HSE06 run on needle-like HfSrSe3 finished: calculated smallest direct band-gap energy E_g,dir = 0.89 eV, calculated band gap with SOC = 0.82 eV, calculated direct band gap with SOC = 0.82 eV
r2SCAN+rVV10 run on Sn2TeSe2 (space group #71) finished: reflectivity (450 nm) = 44 %, reflectivity (550 nm) = 44 %, reflectivity (633 nm) = 45 %, reflectivity (650 nm) = 44 %
r2SCAN+rVV10 run on AlC3NH8Cl2 (space group #2) finished: energy above the convex hull = 99 meV atom⁻¹, atomisation energy per atom = 4.08 eV atom⁻¹, density = 1.56 g/cm^3
r2SCAN run on Ga4Ni5V (space group #123) finished: optical dielectric constant (real part, 633 nm) = -1.6, Im(ε) at 633 nm = 15
r2SCAN run on Bi2Ni4ZrHf2Sb2 (space group #121) finished: magnitude of C_Q(Sb) = 95.2 MHz, maximum antimony nuclear quadrupole resonance (NQR) frequency = 28.5 MHz
r2SCAN+rVV10 run on Au3CsS2 (space group #164) finished: shear modulus μ = 7.5 GPa, elastic modulus = 19.9 GPa, ν = 0.32, density = 7.84 g/cm^3, hydrostatic bulk modulus = 17.6 GPa, elastic anisotropy index Aᵁ = 1.8
r2SCAN+rVV10 run on ScRbPo2 (space group #166) finished: mean atomic volume = 36 Å³ per atom
r2SCAN run on ZnP3O9 (space group #9) finished: average QTAIM atomic volume of Zn = 8.3 Å^3, average QTAIM atomic volume of P = 2.9 Å^3, average QTAIM atomic volume of O = 16.0 Å^3
r2SCAN+rVV10 run on Sn3CaCl8 (space group #166) finished: hole effective mass m_h* in the (001) plane = 1.6 mₑ, m*_h,∥c = 3.1 mₑ
r2SCAN run on In11Mg (space group #123) finished: plasma energy = 8.29 eV, Fermi velocity v_F (rms) = 12.9 ×10⁵ m/s, ρ_0λ product = 9.59 ×10⁻¹⁶ Ω m², smallest principal plasma frequency = 7.38 eV, maximum plasma frequency = 8.70 eV, ρλ along the most favorable axis = 8.76 ×10⁻¹⁶ Ω m²
r2SCAN+rVV10 run on C12H8N2O4Zn (space group Fdd2) finished: single-crystal elastic constant C44 = 3.6 GPa, single-crystal elastic constant C55 = 22.5 GPa, single-crystal elastic constant C66 = 7.4 GPa
r2SCAN run on Ba2ReO6H (space group #8) finished: barium electric field gradient (V_zz) = -10.3 ×10²¹ V/m², Ba quadrupolar asymmetry parameter η_Q = 0.85, magnitude of C_Q(Ba) = 58.5 MHz, maximum barium nuclear quadrupole resonance (NQR) frequency = 32.6 MHz, rhenium electric field gradient (V_zz) = 43.6 ×10²¹ V/m², Re quadrupolar asymmetry parameter η_Q = 0.13
r2SCAN run on BiZrMg14 (space group #187) finished: reflectivity (450 nm) = 76 %, reflectivity (550 nm) = 74 %, reflectivity (633 nm) = 73 %, reflectivity (650 nm) = 73 %
r2SCAN run on CaYPd4Sn2 (space group P-6m2), 119Sn Mössbauer spectrum finished: isomer shift at Sn nuclei (CaSnO3 or SnO2 standard) = 1.68 mm/s, tin quadrupole splitting Δ = -1.51 mm/s, tin electric field gradient (V_zz) = 18.2 ×10²¹ V/m², Sn quadrupolar asymmetry parameter η_Q = 0.00
r2SCAN run on Rh2ZrSc (space group #123) (remark: metallic, and in good metals electrons carry most of the heat) finished: electronic thermal conductivity LσT at 300 K (Wiedemann–Franz) = 35 W/(m·K), ratio of bulk to shear moduli (K/G) = 6.88, longitudinal sound velocity v_L = 4.84 km/s, speed of sound (transverse waves) = 1.69 km/s, mean sound velocity v_m = 1.92 km/s, Debye temp. = 221 K, minimum lattice thermal conductivity = 0.69 W/(m·K)
r2SCAN run on Al3Y2Si2 (space group #12) finished: average interband dielectric loss factor ε″ over the 800–2500 nm band = 32
r2SCAN+rVV10 run on C10H10Cl2N2O (space group #2) finished: average C Bader charge = 0.24 e, average H Bader charge = 0.10 e, average O Bader charge = -1.23 e, average N Bader charge = -0.88 e, average Cl Bader charge = -0.24 e
HSE06 run on NpFeZn2O6 (space group #2) finished: max abs(m) in Fe atomic spheres = 4.08 μ_B, max abs(m) in Np atomic spheres = 1.79 μ_B
r2SCAN+U run on CrSb3(PO4)6 (space group R3) finished: average QTAIM atomic volume of Cr = 7.5 Å^3, average QTAIM atomic volume of Sb = 8.4 Å^3, average QTAIM atomic volume of P = 2.7 Å^3, average QTAIM atomic volume of O = 15.7 Å^3
r2SCAN+rVV10 run on RuI2Cl (space group #38) finished: interband part of Im ε(ω) at a photon energy of 3 eV = 5.8, interband part of Im ε(ω) at a photon energy of 5 eV = 3.0
r2SCAN+rVV10 run on PdLaTe (space group #187) finished: formation energy from the elements = -1.3 eV atom⁻¹
r2SCAN run on Sn3Zn3Ba (space group #166) finished: average interband dielectric loss factor ε″ over the 800–2500 nm band = 37
r2SCAN run on Sn4Pt3MgLa2 (space group #115), Mössbauer signal from 119Sn nuclei finished: mean isomer shift δ with respect to CaSnO3 or SnO2 = 1.64 mm/s
r2SCAN run on ReNa3O5 (space group #152) finished: energy above the convex hull = 0.0 meV atom⁻¹, atomisation energy per atom = 4.72 eV atom⁻¹, density = 4.71 g/cm^3, formation energy with SOC = -1.937 eV atom⁻¹
r2SCAN run on MnSb2S4 (space group Pnma) finished: shortest Sb–S bond length = 2.42 Å, shortest Mn–S bond length = 2.53 Å
r2SCAN+rVV10 run on InH3Br6 (space group R-3) finished: centre of gravity of the occupied Br 4p states with respect to the top of the valence band = -1.34 eV
r2SCAN shifted to the HSE06 gap run on VNaCl2F4 (space group #12) finished: index of refraction at 589 nm for light polarized 3° from the c-axis = 1.71, RI at 589 nm (along b) = 1.71, refractive index at 589 nm for light polarized almost perpendicular to the bc plane = 2.65
r2SCAN run on ZnCaPF (space group #129) finished: hole effective mass m_h* in the (001) plane = 0.36 mₑ
r2SCAN+rVV10 run on Rb2CsI3 (space group #164) finished: hole effective mass m_h* in the (001) plane = 2.6 mₑ, m*_h,∥c = 3.0 mₑ
r2SCAN run on Fe2YB6 (space group #71) finished: average Y Bader charge = 1.75 e, average Fe Bader charge = 0.50 e, average B Bader charge = -0.46 e
r2SCAN+rVV10 run on kesterite SnZnCuAgSe4 finished: ratio of bulk to shear moduli (K/G) = 3.11, longitudinal sound velocity v_L = 3.93 km/s, speed of sound (transverse waves) = 1.86 km/s, mean sound velocity v_m = 2.10 km/s, Debye temp. = 216 K, minimum lattice thermal conductivity = 0.51 W/(m·K)
r2SCAN+U run on V2Y5O12 (space group #12) finished: electron effective mass m_e* along the b direction = 1.2 mₑ